Computed values

tetragonal Ti2RhGa8 (space group P4/mmm, No. 123)
functional: DFT-r2SCAN
density: 7.25 g/cm³
energy above competing phases: 45 meV/atom
cohesive energy: 3.81 eV/atom
states at Fermi level: 0.39 per eV per atom

triclinic Zr4FeAl3 (space group P1, No. 1)
functional: DFT-r2SCAN
density: 5.42 g/cm³
energy above competing phases: 116 meV/atom
cohesive energy: 5.13 eV/atom
states at Fermi level: 0.60 per eV per atom

monoclinic CaH2P2O7 (space group C2/c, No. 15)
functional: DFT-r2SCAN
density: 2.50 g/cm³
energy above competing phases: -9 meV/atom
cohesive energy: 5.11 eV/atom

tetragonal PbTiO3
functional: r2SCAN+rVV10
density: 7.96 g/cm³
energy above competing phases: -40 meV/atom
cohesive energy: 5.91 eV/atom
lab value: density = 7.9 g/cm³ (single crystal)

orthorhombic TlOF (space group Pmmn, No. 59)
functional: r2SCAN+rVV10
density: 9.59 g/cm³
cohesive energy: 3.40 eV/atom
states at Fermi level: 0.023 per eV per atom
lab value: TlOF (cubic, I213): density = 9.9 g/cm³

hexagonal InAlO3 (space group P63/mmc, No. 194)
functional: DFT-PBE
density: 5.61 g/cm³
energy above competing phases: 34 meV/atom
cohesive energy: 5.26 eV/atom

ThS (space group Fm-3m)
functional: r2SCAN+rVV10
density: 9.45 g/cm³
energy above competing phases: -197 meV/atom
cohesive energy: 6.83 eV/atom
states at Fermi level: 0.62 per eV per atom
lab value: density = 9.56 g/cm³ (cubic), cohesive energy = 6.55 eV per atom (heat of atomization)

trigonal Zr2C (space group P-3m1, No. 164)
functional: DFT-r2SCAN
density: 6.16 g/cm³
cohesive energy: 7.02 eV/atom

monoclinic LaIr3B2 (space group C2/m, No. 12)
functional: DFT-r2SCAN
density: 13.67 g/cm³
cohesive energy: 6.76 eV/atom
states at Fermi level: 0.339 per eV per atom

monoclinic LaAgC (space group P21/c, No. 14), no spin
functional: r2SCAN+rVV10
density: 7.02 g/cm³
cohesive energy: 5.30 eV/atom
states at Fermi level: 0.373 per eV per atom

orthorhombic ThRhGe (space group Pnma, No. 62)
functional: DFT-r2SCAN
density: 11.09 g/cm³
energy above competing phases: 44 meV/atom
cohesive energy: 6.04 eV/atom
states at Fermi level: 0.64 per eV per atom

cubic YRhTe (space group F-43m, No. 216)
functional: r2SCAN+rVV10
density: 7.81 g/cm³
energy above competing phases: -51 meV/atom
cohesive energy: 5.47 eV/atom